Simulation summary

crystal & symmetry & system & theory & remark & result \\
\hline
tetragonal TiCoNiAl & P4mm, tetragonal & (110) surface, 6.2 Å slab & r2SCAN meta-GGA & - & E$_{vac}$ − E$_F$ 4.48 eV \\
trigonal ordered Sn$_{0.25}$Si$_{0.25}$Ge$_{0.5}$ & P3m1, trigonal & vanadium at the tin position, +2% (0001) epitaxial strain, dopant fraction 1/9 & DFT-LDA & - & unit-cell parameter a 4.146 angstrom; lattice parameter c 6.691 angstrom; mean dopant–neighbour distance over the 4 closest atoms 2.413 angstrom; atomic volume change ΔΩ/Ω$_0$ -0.128 % \\
Ge-IV & - & (110) surface, 7.4-Å-thick slab passivated with hydrogen & BLYP & doubtful: it includes the strain energy of another functional's geometry & excess energy per unit surface area vs. the bulk and free H$_2$ molecules 0.319 J/m² \\
hexagonal ordered Hf$_{0.5}$Zr$_{0.5}$N & P$\bar{6}$m2, hexagonal & (11$\bar{2}$0) surface, 4.7 Å slab & DFT (PBE) & - & N(E) within ~0.2 eV of E$_F$ 0.650 states/eV per atom \\
γ-TeO$_2$ & - & (001) surface, 17.6 Å slab & DFT (PBE) & - & mean NN distance 1.892 angstrom; geometric slab thickness excluding atomic radii 17.32 angstrom; min. internuclear distance 1.815 angstrom \\
tetragonal MnFe & P4/mmm, tetragonal & - & PET-OMat-S (machine-learned potential) & - & V/N 11.1 Å^3/atom \\
orthorhombic Pt$_3$Pd$_3$GeSi$_2$ & Amm2, orthorhombic & - & DFT (PBE) & doubtful: it includes the strain energy of another functional's geometry & ΔH$_f$ -0.55 eV per atom \\
trigonal NbSiC$_2$ & P3m1, trigonal & - & revTPSS & - & N(E) within ~0.4 eV of E$_F$ 0.354 states/eV per atom \\
monoclinic BAl$_2$N$_3$ & Cm, monoclinic & - & DFT (PBE) & - & avg. distance from B to its 4 NNs 1.661 angstrom \\
cubic TaRu$_3$ & Pm$\bar{3}$m, cubic & neutral oxygen interstitial defect, 32 atoms per supercell & r2SCAN meta-GGA & - & N(E) within ~0.4 eV of E$_F$ 0.905 states/eV per atom \\
tetragonal ordered Mo$_{0.5}$W$_{0.5}$O$_3$ & P4mm, tetragonal & - & RPBE & doubtful: it relaxed to a cell whose proportions differ from the given one's by over 8% & highest zone-center phonon frequency of the computed cell 990.6 1/cm \\
orthorhombic ordered MoGe$_{0.5}$Si$_{1.5}$ & Amm2, orthorhombic & (010) surface, 9.1 Å slab & DFT (PBE) & - & N(E) within ~0.2 eV of E$_F$ 0.474 states/eV per atom \\